{"formula": "WMoSSe3", "sg": "#8", "case": "nanosheet, 2L", "xc": "MACE-MPA-0+D3(BJ) (machine-learned potential)", "cleaving energy [J m-2]": 0.50}
{"formula": "Ba3HfZr2O9", "sg": "#123", "xc": "DFT-PBE", "unit cell dimension a [Å]": 4.224, "unit cell dimension c [Å]": 12.68}
{"formula": "GeSi2", "sg": "#156", "case": "neutral antisite Si on the Ge sublattice (site 2 of 4), 48-atom cell, Ge-rich growth conditions", "xc": "DFT-PBE", "defect formation energy [eV]": -0.11}
{"formula": "SrF2", "case": "thin (111)-oriented layer, about 10 Å thick, with chlorine in place of the outermost fluorine", "xc": "DFT-PBEsol", "ionization potential (IP) [eV]": 8.60}